Calculated properties

crystal & space group & system & method & remark & result \\
\hline
Sn7ZrMg8As16 & I-4 & - & HSEsol & - & total magnetic moment per atom 0.00 μB/atom \\
Ca2CrTaO6 & P21/c & - & HSE06 & - & formation energy per atom -2.98 eV/atom \\
osbornite (TiN) & - & (100)-oriented surface & the study of adsorption in HSE06 (starting from r²SCAN's structures) & - & hybrid-DFT (HSE06) adsorption energy for *H 0.13 eV \\
trigonal Bi2Ge2Te5 & - & - & r2SCAN & - & high-frequency dielectric constant ε_∞ 34.72 \\
SmRb3F6 & P21/c & - & r2SCAN & - & rigidity modulus 11 GPa; Young's modulus 29 GPa \\
chalcopyrite CdSiSb2 (116) surface & - & - & r²SCAN+rVV10 & - & γ_surf 0.65 J/m² \\
BeK4As2 & R-3m & - & HSE06+D3 & - & calculated band-gap energy 1.78 eV \\
ZnIn2TeS3 & Pm & orbitals: In S Te Zn & r²SCAN+rVV10 & - & calculated monolayer E_g,dir − E_g 0.00 eV; ionisation energy of a free-standing layer 4.991 eV; vacuum level difference across the freestanding monolayer 0.04 eV; calculated ΔE_g (free-standing 1L − bulk) 0.16 eV; areal magnetization of an isolated monolayer 0 μB per nm² \\
Nb4N5 & I4/m & interstitial He & r2SCAN & - & He binding energy (one added atom) -1.06 eV; effective volume of one added helium atom 1.8 Å³; change in total magnetization of the cell upon insertion of one He atom 0.00 μ_B \\
Zr6CdN4 & Cmcm & - & r²SCAN+rVV10 & - & formation energy per atom -1.49 eV/atom \\
CoTi2O5 & Cmcm & - & r²SCAN+rVV10 & - & rigidity modulus 67 GPa; Young's modulus 181 GPa \\
Nd2NiRuO6 & P21/c & - & r2SCAN & 4f moments left out & maximum local magnetic moment 1.58 μ_B; magnetisation μ_0M 0.00 T; E(lowest non-FM order) − E(FM) -23 meV per magnetic atom \\
Cr2GeC MAX phase (20-23) surface & P63/mmc & - & r2SCAN & - & γ_surf 1.71 J/m² \\
Ga2TeS2 & Cc & - & HSE06 & - & total magnetic moment per atom 0.00 μB/atom \\
Ni6Sc2Si & C2/m & - & r2SCAN & - & minimum site-exchange energy of two unlike atoms 0.39 eV \\
GaFe3Si2 & P-3m1 & - & PBEsol & - & K_0 245 GPa \\